Relaxed structures from a DFT study of Ni substituting for Ti at the (113) twin boundary in C54 TiSi2

They can include metastable forms and reference structures, such as a clean host or a free molecule. Learned potentials proposed many of the starting structures, and made any amorphous part.

A periodic cell (NiSi96Ti47), relaxed in r2SCAN with the first 20 atoms held:
144
Lattice="9.5151 0 0 3.6002 7.5218 0 0 0 28.5201" pbc="T T T"
Si 4.846 6.03 0.62
Si 9.604 6.03 0.62
Si 2.332 2.714 0.798
Si 7.089 2.714 0.798
Si 7.17 7.119 0.988
Si 11.927 7.119 0.988
Ti 4.736 3.611 1.325
Ti 9.494 3.611 1.325
Ti 1.089 0.76 1.959
Ti 5.847 0.76 1.959
Si 5.851 3.106 26.731
Si 10.609 3.106 26.731
Si 4.641 5.986 26.879
Si 9.398 5.986 26.879
Ti 3.598 1.864 27.319
Ti 8.355 1.864 27.319
Si 1.187 0.91 28.019
Si 5.945 0.91 28.019
Ti 2.397 4.916 28.019
Ti 7.155 4.916 28.019
Si 2.353 4.863 2.138
Si 7.111 4.864 2.136
Si 3.525 1.886 2.764
Si 8.282 1.887 2.764
Si 4.802 5.915 3.018
Si 9.562 5.914 3.017
Si 5.937 3.063 3.512
Si 10.693 3.062 3.513
Ti 7.151 7.041 3.674
Ti 11.908 7.041 3.676
Ti 3.545 4.146 4.312
Ti 8.3 4.147 4.31
Si 1.14 0.702 4.5
Si 5.899 0.703 4.499
Si 5.943 5.303 5.131
Si 10.698 5.3 5.13
Si 3.595 1.793 5.276
Si 8.352 1.796 5.275
Si 3.617 6.405 5.849
Si 8.378 6.409 5.845
Ti 5.956 2.933 6.057
Ti 10.716 2.931 6.06
Ti 2.371 0.029 6.638
Ti 7.131 0.03 6.635
Si 3.56 4.088 6.86
Si 8.319 4.095 6.853
Si 4.726 1.172 7.432
Si 9.486 1.171 7.429
Si 6.003 5.189 7.626
Si 10.775 5.188 7.627
Si 2.43 2.282 8.191
Si 7.2 2.281 8.181
Ti 3.603 6.34 8.399
Ti 8.359 6.338 8.396
Ti 4.789 3.415 9.004
Ti 9.551 3.418 8.991
Si 5.966 7.492 9.186
Si 10.711 7.501 9.19
Si 2.385 4.583 9.826
Si 7.172 4.567 9.802
Si 4.832 1.021 9.964
Si 9.591 1.048 9.953
Si 9.644 5.649 10.461
Si 4.844 5.692 10.509
Ti 2.425 2.224 10.735
Ti 7.131 2.202 10.725
Ti 7.168 6.779 11.349
Ti 11.976 6.777 11.322
Si 9.567 3.375 11.508
Si 4.778 3.417 11.573
Si 6.002 0.289 12.234
Si 1.248 0.46 12.159
Si 7.275 4.372 12.391
Si 2.618 4.375 12.5
Si 3.841 1.461 12.633
Si 8.479 1.497 12.627
Ni 9.507 5.44 12.752
Ti 4.909 5.642 13.033
Ti 6.025 2.57 13.732
Ti 10.691 2.654 13.738
Si 7.684 6.431 13.822
Si 12.161 6.633 13.8
Si 8.273 1.517 14.883
Si 3.419 1.564 14.877
Si 10.62 5.015 14.858
Si 6.011 4.813 15.086
Si 1.189 0.344 15.162
Si 5.904 0.457 15.341
Ti 3.527 4.019 15.458
Ti 8.353 3.943 15.565
Ti 7.147 6.834 16.21
Ti 11.934 6.814 16.231
Si 10.696 2.732 16.331
Si 5.957 2.693 16.389
Si 4.751 5.664 17.013
Si 9.539 5.686 16.956
Si 8.267 1.643 17.261
Si 3.526 1.652 17.26
Si 2.35 4.51 17.708
Si 7.132 4.515 17.741
Ti 1.162 0.512 17.898
Ti 5.919 0.514 17.947
Ti 9.533 3.407 18.53
Ti 4.772 3.406 18.553
Si 7.184 6.85 18.742
Si 11.944 6.849 18.749
Si 2.373 2.245 19.359
Si 7.141 2.247 19.377
Si 4.738 5.754 19.507
Si 9.486 5.753 19.507
Si 4.711 1.138 20.102
Si 9.478 1.127 20.084
Ti 2.377 4.605 20.279
Ti 7.135 4.605 20.293
Ti 5.967 7.501 20.886
Ti 10.721 7.503 20.882
Si 4.779 3.445 21.097
Si 9.537 3.444 21.086
Si 3.613 6.346 21.673
Si 8.375 6.346 21.674
Si 2.341 2.341 21.865
Si 7.098 2.339 21.872
Si 5.926 5.234 22.43
Si 10.682 5.229 22.423
Ti 4.75 1.178 22.641
Ti 9.508 1.179 22.634
Ti 3.572 4.088 23.253
Ti 8.332 4.086 23.251
Si 2.403 0.018 23.43
Si 7.162 0.014 23.427
Si 5.978 2.915 24.06
Si 10.735 2.914 24.057
Si 3.553 6.455 24.193
Si 8.31 6.453 24.195
Si 3.532 1.812 24.779
Si 8.29 1.811 24.776
Ti 5.984 5.264 24.965
Ti 10.743 5.264 24.963
Ti 1.185 0.706 25.582
Ti 5.943 0.706 25.581
Si 3.605 4.068 25.825
Si 8.363 4.067 25.824
Si 7.147 7.059 26.367
Si 11.904 7.06 26.366

A periodic cell (NiSi96Ti47), relaxed in r2SCAN with the first 20 atoms held:
144
Lattice="9.5151 0 0 3.6002 7.5218 0 0 0 28.5201" pbc="T T T"
Si 4.846 6.03 0.62
Si 9.604 6.03 0.62
Si 2.332 2.714 0.798
Si 7.089 2.714 0.798
Si 7.17 7.119 0.988
Si 11.927 7.119 0.988
Ti 4.736 3.611 1.325
Ti 9.494 3.611 1.325
Ti 1.089 0.76 1.959
Ti 5.847 0.76 1.959
Si 5.851 3.106 26.731
Si 10.609 3.106 26.731
Si 4.641 5.986 26.879
Si 9.398 5.986 26.879
Ti 3.598 1.864 27.319
Ti 8.355 1.864 27.319
Si 1.187 0.91 28.019
Si 5.945 0.91 28.019
Ti 2.397 4.916 28.019
Ti 7.155 4.916 28.019
Si 2.349 4.867 2.131
Si 7.104 4.867 2.134
Si 3.524 1.894 2.764
Si 8.281 1.896 2.763
Si 4.794 5.923 3.016
Si 9.549 5.924 3.014
Si 5.929 3.071 3.512
Si 10.687 3.073 3.507
Ti 7.141 7.051 3.671
Ti 11.899 7.053 3.665
Ti 3.532 4.16 4.303
Ti 8.29 4.16 4.305
Si 1.127 0.72 4.494
Si 5.887 0.715 4.497
Si 5.929 5.314 5.127
Si 10.689 5.321 5.118
Si 3.579 1.811 5.271
Si 8.335 1.81 5.268
Si 3.597 6.428 5.835
Si 8.357 6.425 5.846
Ti 10.693 2.957 6.046
Ti 5.939 2.946 6.059
Ti 2.351 0.05 6.628
Ti 7.109 0.059 6.641
Si 3.542 4.117 6.842
Si 8.285 4.111 6.846
Si 4.707 1.194 7.433
Si 9.468 1.206 7.423
Si 5.984 5.21 7.623
Si 10.735 5.225 7.601
Si 2.409 2.314 8.155
Si 7.163 2.305 8.202
Ti 3.581 6.378 8.373
Ti 8.338 6.359 8.398
Ti 4.756 3.45 8.996
Ti 9.521 3.469 8.971
Si 2.325 0.008 9.164
Si 10.708 7.509 9.2
Si 2.359 4.649 9.76
Si 7.117 4.59 9.815
Si 9.503 1.108 9.942
Si 4.798 1.079 9.953
Si 4.802 5.736 10.489
Si 9.557 5.732 10.544
Ti 2.38 2.291 10.675
Ti 7.14 2.24 10.765
Ti 7.16 6.82 11.309
Ti 11.901 6.881 11.41
Si 9.591 3.444 11.506
Si 4.759 3.431 11.565
Si 1.249 0.477 11.95
Si 5.951 0.443 12.206
Si 2.49 4.418 12.26
Si 7.259 4.415 12.448
Si 3.683 1.515 12.6
Si 8.347 2.105 12.993
Ti 4.777 5.654 13.002
Ti 9.54 5.595 13.088
Si 7.172 6.559 13.74
Ni 9.502 0.334 13.752
Ti 1.292 2.621 13.767
Ti 5.891 2.66 13.798
Si 11.951 6.073 13.976
Si 5.747 0.184 14.886
Si 3.576 1.541 14.893
Si 7.854 1.156 15.122
Si 5.986 4.866 15.065
Si 10.664 4.736 15.256
Si 1.36 0.415 15.449
Ti 8.325 3.766 15.479
Ti 3.597 3.982 15.56
Ti 7.273 6.772 16.225
Si 10.697 2.588 16.443
Si 5.936 2.701 16.39
Si 9.436 5.534 17.124
Si 4.799 5.634 17.068
Si 3.552 1.604 17.297
Si 8.411 1.466 17.351
Si 7.159 4.422 17.738
Si 2.382 4.467 17.736
Ti 5.957 0.446 17.881
Ti 1.265 0.452 18.03
Ti 4.822 3.35 18.584
Ti 9.556 3.347 18.61
Si 11.956 6.829 18.654
Si 7.229 6.784 18.761
Si 2.424 2.226 19.409
Si 7.188 2.184 19.37
Si 4.756 5.707 19.536
Si 9.542 5.698 19.573
Si 4.774 1.081 20.097
Si 9.481 1.079 20.129
Ti 2.405 4.583 20.288
Ti 7.172 4.554 20.308
Ti 5.994 7.469 20.887
Ti 10.765 7.464 20.901
Si 4.814 3.4 21.117
Si 9.571 3.391 21.136
Si 3.639 6.32 21.69
Si 8.395 6.315 21.699
Si 2.372 2.304 21.895
Si 7.13 2.303 21.885
Si 5.946 5.205 22.434
Si 10.71 5.21 22.44
Ti 4.779 1.147 22.65
Ti 9.535 1.151 22.666
Ti 3.597 4.067 23.26
Ti 8.349 4.069 23.267
Si 6.03 7.513 23.439
Si 10.783 7.516 23.445
Si 5.998 2.9 24.065
Si 10.753 2.905 24.072
Si 3.569 6.434 24.207
Si 8.326 6.435 24.209
Si 3.55 1.797 24.78
Si 8.302 1.8 24.785
Ti 5.998 5.25 24.972
Ti 10.756 5.25 24.977
Ti 1.197 0.698 25.585
Ti 5.954 0.698 25.587
Si 3.614 4.06 25.829
Si 8.371 4.06 25.832
Si 7.152 7.055 26.375
Si 11.91 7.056 26.374

A periodic cell (NiSi96Ti47), relaxed in r2SCAN with the first 20 atoms held:
144
Lattice="9.5151 0 0 3.6002 7.5218 0 0 0 28.5201" pbc="T T T"
Si 4.846 6.03 0.62
Si 9.604 6.03 0.62
Si 2.332 2.714 0.798
Si 7.089 2.714 0.798
Si 7.17 7.119 0.988
Si 11.927 7.119 0.988
Ti 4.736 3.611 1.325
Ti 9.494 3.611 1.325
Ti 1.089 0.76 1.959
Ti 5.847 0.76 1.959
Si 5.851 3.106 26.731
Si 10.609 3.106 26.731
Si 4.641 5.986 26.879
Si 9.398 5.986 26.879
Ti 3.598 1.864 27.319
Ti 8.355 1.864 27.319
Si 1.187 0.91 28.019
Si 5.945 0.91 28.019
Ti 2.397 4.916 28.019
Ti 7.155 4.916 28.019
Si 2.342 4.867 2.136
Si 7.098 4.868 2.136
Si 3.518 1.898 2.768
Si 8.276 1.898 2.766
Si 4.782 5.922 3.018
Si 9.539 5.924 3.017
Si 5.917 3.076 3.517
Si 10.674 3.076 3.517
Ti 7.126 7.055 3.674
Ti 11.884 7.056 3.675
Ti 3.517 4.167 4.318
Ti 8.274 4.168 4.316
Si 1.109 0.722 4.501
Si 5.865 0.722 4.5
Si 5.908 5.327 5.138
Si 10.667 5.328 5.133
Si 3.552 1.816 5.281
Si 8.309 1.819 5.279
Si 3.574 6.437 5.857
Si 8.331 6.438 5.857
Ti 5.909 2.96 6.06
Ti 10.669 2.962 6.06
Ti 2.323 0.061 6.648
Ti 7.078 0.066 6.643
Si 3.508 4.124 6.865
Si 8.262 4.125 6.861
Si 4.673 1.214 7.442
Si 9.431 1.213 7.435
Si 5.947 5.221 7.637
Si 10.698 5.228 7.624
Si 2.365 2.324 8.194
Si 7.123 2.333 8.197
Ti 3.538 6.382 8.407
Ti 8.291 6.382 8.407
Ti 4.715 3.471 9.027
Ti 9.473 3.48 9.012
Si 2.285 0.012 9.198
Si 7.035 0.022 9.185
Si 2.306 4.631 9.795
Si 7.06 4.64 9.833
Si 9.498 1.109 9.944
Si 4.743 1.099 9.961
Si 4.764 5.731 10.558
Si 9.513 5.749 10.561
Ti 2.306 2.276 10.727
Ti 7.066 2.284 10.735
Ti 7.114 6.849 11.346
Ti 11.865 6.859 11.313
Si 4.67 3.47 11.611
Si 9.451 3.493 11.581
Si 1.15 0.453 12.113
Si 5.901 0.488 12.153
Si 2.358 4.481 12.332
Si 7.229 4.438 12.476
Si 8.448 1.562 12.618
Si 3.643 1.547 12.662
Ti 4.644 5.643 13.126
Ti 9.479 5.673 13.168
Ti 10.695 2.605 13.72
Si 11.806 6.743 13.735
Ti 5.912 2.644 13.771
Si 7.055 6.669 13.768
Si 8.262 1.494 14.875
Si 3.541 1.605 14.933
Si 11.124 4.71 15.039
Si 5.997 4.8 15.075
Si 1.259 0.353 15.223
Si 5.893 0.382 15.19
Ti 8.41 3.899 15.552
Ni 3.753 3.764 15.969
Ti 7.274 6.766 16.209
Ti 12.053 6.759 16.189
Si 6.1 2.614 16.414
Si 10.678 2.578 16.358
Si 9.657 5.615 16.948
Si 4.868 5.595 17.066
Si 3.615 1.551 17.341
Si 8.34 1.581 17.273
Si 2.423 4.443 17.745
Si 7.206 4.452 17.749
Ti 6.015 0.449 17.915
Ti 1.253 0.456 17.922
Ti 9.63 3.349 18.532
Ti 4.873 3.355 18.586
Si 12.028 6.787 18.74
Si 7.266 6.782 18.752
Si 2.449 2.199 19.393
Si 7.223 2.191 19.391
Si 4.808 5.707 19.542
Si 9.561 5.71 19.491
Si 4.799 1.09 20.1
Si 9.547 1.083 20.096
Ti 2.453 4.564 20.303
Ti 7.203 4.563 20.301
Ti 6.041 7.465 20.895
Ti 10.794 7.46 20.883
Si 4.846 3.405 21.121
Si 9.607 3.405 21.093
Si 3.675 6.316 21.693
Si 8.446 6.309 21.678
Si 2.4 2.302 21.887
Si 7.16 2.294 21.883
Si 5.985 5.205 22.438
Si 10.737 5.203 22.432
Ti 4.8 1.143 22.648
Ti 9.559 1.151 22.649
Ti 8.381 4.06 23.247
Ti 3.619 4.066 23.259
Si 6.047 7.514 23.439
Si 10.804 7.511 23.435
Si 6.017 2.899 24.064
Si 10.775 2.901 24.063
Si 3.586 6.431 24.205
Si 8.341 6.428 24.2
Si 3.566 1.797 24.778
Si 8.323 1.794 24.777
Ti 6.007 5.248 24.975
Ti 10.766 5.249 24.974
Ti 1.212 0.696 25.582
Ti 5.969 0.695 25.582
Si 3.621 4.057 25.829
Si 8.377 4.058 25.824
Si 7.161 7.056 26.368
Si 11.916 7.056 26.372

A periodic cell (NiSi96Ti47), relaxed in r2SCAN with the first 20 atoms held:
144
Lattice="9.5151 0 0 3.6002 7.5218 0 0 0 28.5201" pbc="T T T"
Si 4.846 6.03 0.62
Si 9.604 6.03 0.62
Si 2.332 2.714 0.798
Si 7.089 2.714 0.798
Si 7.17 7.119 0.988
Si 11.927 7.119 0.988
Ti 4.736 3.611 1.325
Ti 9.494 3.611 1.325
Ti 1.089 0.76 1.959
Ti 5.847 0.76 1.959
Si 5.851 3.106 26.731
Si 10.609 3.106 26.731
Si 4.641 5.986 26.879
Si 9.398 5.986 26.879
Ti 3.598 1.864 27.319
Ti 8.355 1.864 27.319
Si 1.187 0.91 28.019
Si 5.945 0.91 28.019
Ti 2.397 4.916 28.019
Ti 7.155 4.916 28.019
Si 2.343 4.869 2.136
Si 7.098 4.869 2.136
Si 3.519 1.902 2.77
Si 8.276 1.902 2.769
Si 4.782 5.926 3.019
Si 9.539 5.927 3.019
Si 5.914 3.081 3.519
Si 10.672 3.081 3.518
Ti 7.126 7.059 3.675
Ti 11.884 7.06 3.676
Ti 3.514 4.174 4.32
Ti 8.272 4.173 4.318
Si 1.108 0.728 4.503
Si 5.867 0.728 4.501
Si 5.906 5.336 5.142
Si 10.665 5.338 5.139
Si 3.549 1.825 5.281
Si 8.308 1.826 5.281
Si 3.57 6.45 5.862
Si 8.329 6.449 5.858
Ti 5.909 2.97 6.065
Ti 10.662 2.972 6.061
Ti 2.32 0.074 6.652
Ti 7.077 0.077 6.65
Si 3.507 4.136 6.867
Si 8.258 4.14 6.864
Si 4.676 1.227 7.444
Si 9.428 1.228 7.447
Si 5.946 5.233 7.641
Si 10.701 5.241 7.635
Si 2.361 2.343 8.191
Si 7.121 2.35 8.207
Ti 3.536 6.396 8.412
Ti 8.289 6.399 8.408
Ti 4.705 3.493 9.031
Ti 9.471 3.491 9.011
Si 2.286 0.036 9.2
Si 7.043 0.041 9.202
Si 2.29 4.655 9.825
Si 7.053 4.656 9.839
Si 4.73 1.124 9.961
Si 9.497 1.128 9.968
Si 9.52 5.767 10.543
Si 4.756 5.756 10.56
Ti 2.318 2.295 10.72
Ti 7.085 2.297 10.756
Ti 7.099 6.878 11.356
Ti 11.867 6.875 11.35
Si 4.661 3.494 11.602
Si 9.406 3.512 11.553
Si 5.899 0.496 12.123
Si 1.13 0.521 12.159
Si 2.411 4.396 12.473
Si 7.197 4.45 12.504
Si 3.632 1.58 12.671
Si 8.413 1.608 12.721
Ti 4.641 5.697 13.106
Ti 9.408 5.689 13.115
Ni 10.588 2.635 13.36
Ti 5.895 2.628 13.775
Si 11.8 6.584 13.761
Si 6.942 6.732 13.781
Si 10.784 4.632 14.944
Si 5.911 0.164 15.048
Si 7.952 1.382 14.969
Si 3.844 1.455 14.957
Si 6.06 4.829 15.04
Si 1.204 0.273 15.224
Ti 8.405 3.833 15.523
Ti 3.667 3.88 15.632
Ti 7.349 6.725 16.226
Ti 12.062 6.68 16.2
Si 1.335 2.612 16.29
Si 6.045 2.656 16.412
Si 9.666 5.55 16.994
Si 4.888 5.621 17.012
Si 8.391 1.535 17.279
Si 3.567 1.575 17.297
Si 2.446 4.423 17.783
Si 7.246 4.422 17.751
Ti 6.016 0.422 17.905
Ti 1.257 0.457 17.897
Ti 9.629 3.318 18.539
Ti 4.854 3.342 18.559
Si 7.274 6.767 18.759
Si 12.033 6.76 18.752
Si 2.454 2.186 19.395
Si 7.219 2.174 19.373
Si 4.819 5.698 19.52
Si 9.576 5.685 19.508
Si 4.797 1.072 20.085
Si 9.552 1.072 20.093
Ti 7.214 4.543 20.298
Ti 2.458 4.554 20.318
Ti 6.044 7.454 20.891
Ti 10.798 7.451 20.887
Si 4.85 3.391 21.103
Si 9.61 3.392 21.098
Si 3.686 6.31 21.682
Si 8.444 6.3 21.678
Si 2.4 2.291 21.884
Si 7.156 2.29 21.875
Si 5.985 5.193 22.431
Si 10.738 5.196 22.436
Ti 4.801 1.137 22.64
Ti 9.561 1.141 22.644
Ti 3.623 4.057 23.251
Ti 8.381 4.054 23.25
Si 6.048 7.506 23.438
Si 10.807 7.507 23.436
Si 6.02 2.893 24.058
Si 10.777 2.893 24.065
Si 3.586 6.426 24.201
Si 8.345 6.424 24.2
Si 3.569 1.791 24.775
Si 8.324 1.792 24.775
Ti 6.008 5.243 24.973
Ti 10.765 5.244 24.974
Ti 1.213 0.692 25.583
Ti 5.972 0.692 25.582
Si 3.622 4.056 25.825
Si 8.379 4.056 25.825
Si 7.161 7.054 26.366
Si 11.919 7.055 26.367

A periodic cell (NiSi96Ti47), relaxed in r2SCAN with the first 20 atoms held:
144
Lattice="9.5151 0 0 3.6002 7.5218 0 0 0 28.5201" pbc="T T T"
Si 4.846 6.03 0.62
Si 9.604 6.03 0.62
Si 2.332 2.714 0.798
Si 7.089 2.714 0.798
Si 7.17 7.119 0.988
Si 11.927 7.119 0.988
Ti 4.736 3.611 1.325
Ti 9.494 3.611 1.325
Ti 1.089 0.76 1.959
Ti 5.847 0.76 1.959
Si 5.851 3.106 26.731
Si 10.609 3.106 26.731
Si 4.641 5.986 26.879
Si 9.398 5.986 26.879
Ti 3.598 1.864 27.319
Ti 8.355 1.864 27.319
Si 1.187 0.91 28.019
Si 5.945 0.91 28.019
Ti 2.397 4.916 28.019
Ti 7.155 4.916 28.019
Si 2.352 4.864 2.135
Si 7.11 4.863 2.135
Si 3.525 1.886 2.759
Si 8.281 1.888 2.762
Si 4.8 5.92 3.017
Si 9.56 5.916 3.016
Si 5.938 3.063 3.511
Si 10.695 3.067 3.506
Ti 7.15 7.043 3.674
Ti 11.905 7.043 3.674
Ti 3.543 4.15 4.301
Ti 8.299 4.148 4.303
Si 1.135 0.709 4.497
Si 5.895 0.704 4.498
Si 5.941 5.3 5.124
Si 10.694 5.303 5.129
Si 3.591 1.795 5.263
Si 8.344 1.797 5.268
Si 3.622 6.406 5.842
Si 8.374 6.406 5.845
Ti 10.708 2.934 6.05
Ti 5.946 2.932 6.06
Ti 2.366 0.037 6.637
Ti 7.13 0.028 6.628
Si 3.546 4.096 6.848
Si 8.318 4.09 6.842
Si 4.704 1.174 7.429
Si 9.493 1.167 7.417
Si 6.003 5.192 7.616
Si 10.779 5.178 7.634
Si 2.457 2.262 8.14
Si 7.19 2.288 8.168
Ti 3.59 6.322 8.395
Ti 8.371 6.331 8.397
Ti 4.797 3.405 8.975
Ti 9.525 3.423 8.989
Si 5.968 7.456 9.142
Si 10.711 7.491 9.187
Si 2.357 4.475 9.836
Si 7.157 4.587 9.794
Si 4.886 1.01 9.918
Si 9.535 1.045 9.917
Ni 2.282 2.055 10.445
Si 4.808 5.721 10.504
Si 9.639 5.671 10.501
Ti 7.142 2.229 10.714
Ti 11.969 6.739 11.323
Ti 7.175 6.813 11.32
Si 4.91 3.503 11.531
Si 9.443 3.45 11.57
Si 1.263 0.526 12.102
Si 5.894 0.475 12.166
Si 3.517 1.704 12.469
Si 7.295 4.38 12.487
Si 8.534 1.459 12.591
Si 2.572 4.437 12.692
Ti 9.58 5.637 13.017
Ti 4.829 5.675 13.001
Ti 5.862 2.637 13.741
Ti 10.693 2.607 13.766
Si 7.285 6.526 13.769
Si 12.009 6.637 13.793
Si 3.506 1.512 14.802
Si 8.25 1.54 14.857
Si 5.975 4.842 15.07
Si 10.763 4.843 15.074
Si 5.917 0.425 15.19
Si 1.176 0.447 15.294
Ti 8.347 3.973 15.53
Ti 3.592 3.945 15.564
Ti 7.206 6.811 16.216
Ti 11.959 6.821 16.241
Si 5.968 2.69 16.373
Si 10.732 2.697 16.398
Si 4.785 5.669 17.02
Si 9.541 5.658 17.029
Si 3.519 1.652 17.226
Si 8.28 1.648 17.265
Si 2.388 4.489 17.759
Si 7.148 4.482 17.751
Ti 1.177 0.509 17.935
Ti 5.933 0.506 17.906
Ti 4.792 3.392 18.559
Ti 9.548 3.396 18.569
Si 7.191 6.846 18.745
Si 11.952 6.843 18.761
Si 2.408 2.232 19.374
Si 7.15 2.232 19.38
Si 4.749 5.738 19.526
Si 9.507 5.743 19.527
Si 4.73 1.12 20.095
Si 9.486 1.126 20.107
Ti 2.391 4.594 20.304
Ti 7.147 4.596 20.301
Ti 5.978 7.493 20.889
Ti 10.735 7.495 20.896
Si 4.793 3.432 21.105
Si 9.549 3.435 21.109
Si 3.624 6.342 21.683
Si 8.381 6.342 21.682
Si 2.351 2.329 21.876
Si 7.11 2.33 21.88
Si 5.933 5.225 22.435
Si 10.692 5.227 22.436
Ti 4.761 1.171 22.643
Ti 9.518 1.171 22.647
Ti 3.58 4.082 23.256
Ti 8.337 4.083 23.258
Si 2.412 0.01 23.434
Si 7.17 0.01 23.438
Si 5.983 2.912 24.064
Si 10.743 2.912 24.064
Si 3.559 6.449 24.201
Si 8.317 6.45 24.2
Si 3.539 1.808 24.779
Si 8.296 1.808 24.782
Ti 5.99 5.261 24.97
Ti 10.748 5.26 24.97
Ti 1.19 0.704 25.584
Ti 5.947 0.704 25.585
Si 3.608 4.065 25.827
Si 8.366 4.066 25.827
Si 7.149 7.06 26.367
Si 11.907 7.059 26.371

A periodic cell (NiSi96Ti47), relaxed in r2SCAN with the first 20 atoms held:
144
Lattice="9.5151 0 0 3.6002 7.5218 0 0 0 28.5201" pbc="T T T"
Si 4.846 6.03 0.62
Si 9.604 6.03 0.62
Si 2.332 2.714 0.798
Si 7.089 2.714 0.798
Si 7.17 7.119 0.988
Si 11.927 7.119 0.988
Ti 4.736 3.611 1.325
Ti 9.494 3.611 1.325
Ti 1.089 0.76 1.959
Ti 5.847 0.76 1.959
Si 5.851 3.106 26.731
Si 10.609 3.106 26.731
Si 4.641 5.986 26.879
Si 9.398 5.986 26.879
Ti 3.598 1.864 27.319
Ti 8.355 1.864 27.319
Si 1.187 0.91 28.019
Si 5.945 0.91 28.019
Ti 2.397 4.916 28.019
Ti 7.155 4.916 28.019
Si 2.35 4.867 2.128
Si 7.107 4.865 2.132
Si 3.525 1.89 2.762
Si 8.282 1.894 2.761
Si 4.795 5.922 3.014
Si 9.55 5.924 3.012
Si 5.933 3.066 3.51
Si 10.69 3.07 3.499
Ti 7.146 7.048 3.672
Ti 11.901 7.051 3.659
Ti 3.536 4.151 4.296
Ti 8.294 4.155 4.297
Si 1.133 0.718 4.489
Si 5.894 0.71 4.501
Si 5.94 5.303 5.116
Si 10.697 5.315 5.109
Si 3.59 1.801 5.269
Si 8.336 1.802 5.261
Si 3.6 6.421 5.815
Si 8.368 6.416 5.84
Ti 10.704 2.949 6.03
Ti 5.944 2.94 6.059
Ti 2.353 0.039 6.629
Ti 7.117 0.048 6.655
Si 3.557 4.104 6.835
Si 8.286 4.092 6.835
Si 4.716 1.181 7.437
Si 9.477 1.206 7.41
Si 5.997 5.2 7.609
Si 10.749 5.216 7.582
Si 2.414 2.309 8.149
Si 7.173 2.274 8.202
Ti 3.617 6.361 8.329
Ti 8.378 6.343 8.391
Ti 9.532 3.451 8.935
Ti 4.775 3.427 8.983
Si 2.333 0.001 9.164
Si 10.822 7.459 9.31
Si 2.367 4.653 9.722
Si 7.134 4.573 9.772
Si 4.857 1.047 9.935
Si 9.446 1.036 9.883
Si 4.811 5.725 10.478
Si 9.523 5.688 10.548
Ti 2.377 2.311 10.672
Ti 7.131 2.228 10.789
Ti 7.169 6.837 11.307
Si 9.692 3.41 11.408
Si 4.692 3.444 11.536
Si 1.198 0.495 11.914
Si 5.926 0.38 12.234
Si 6.932 4.515 12.284
Si 2.491 4.369 12.397
Si 3.664 1.518 12.613
Ti 4.618 5.705 13.026
Si 8.341 2.675 13.116
Ti 9.301 5.477 13.112
Si 11.529 6.474 13.357
Ni 9.435 0.435 13.718
Ti 1.294 2.609 13.794
Ti 5.843 2.668 13.778
Si 7.005 6.657 13.752
Si 3.541 1.502 14.903
Si 7.873 1.43 15.016
Si 10.813 4.821 15.049
Si 5.814 0.258 15.12
Si 5.946 4.883 15.051
Si 1.292 0.426 15.453
Ti 8.358 3.869 15.601
Ti 3.612 3.894 15.659
Ti 7.277 6.763 16.228
Ti 12.037 6.753 16.154
Si 5.967 2.691 16.425
Si 10.745 2.679 16.441
Si 4.815 5.646 17.038
Si 9.593 5.629 17.005
Si 3.548 1.601 17.307
Si 8.361 1.588 17.3
Si 2.415 4.471 17.797
Si 7.171 4.46 17.777
Ti 5.962 0.467 17.93
Ti 1.209 0.474 17.988
Ti 4.806 3.376 18.584
Ti 9.564 3.377 18.596
Si 11.97 6.811 18.746
Si 7.225 6.807 18.772
Si 2.416 2.217 19.415
Si 7.171 2.208 19.385
Si 9.533 5.73 19.528
Si 4.775 5.721 19.55
Si 4.756 1.094 20.11
Si 9.496 1.104 20.129
Ti 2.413 4.581 20.327
Ti 7.173 4.571 20.316
Ti 5.999 7.477 20.908
Ti 10.758 7.476 20.9
Si 4.812 3.411 21.122
Si 9.572 3.416 21.13
Si 3.644 6.329 21.698
Si 8.406 6.325 21.693
Si 2.369 2.311 21.901
Si 7.126 2.313 21.89
Si 5.95 5.214 22.444
Si 10.707 5.217 22.45
Ti 4.777 1.156 22.658
Ti 9.533 1.159 22.663
Ti 3.594 4.073 23.266
Ti 8.35 4.074 23.267
Si 7.184 0.002 23.446
Si 6.028 7.518 23.448
Si 5.996 2.905 24.069
Si 10.752 2.908 24.076
Si 3.571 6.439 24.211
Si 8.326 6.44 24.21
Si 3.548 1.802 24.785
Si 8.303 1.804 24.786
Ti 6 5.253 24.978
Ti 10.756 5.255 24.98
Ti 1.197 0.701 25.589
Ti 5.954 0.701 25.587
Si 3.613 4.061 25.832
Si 8.37 4.061 25.833
Si 7.153 7.057 26.378
Si 11.91 7.059 26.375
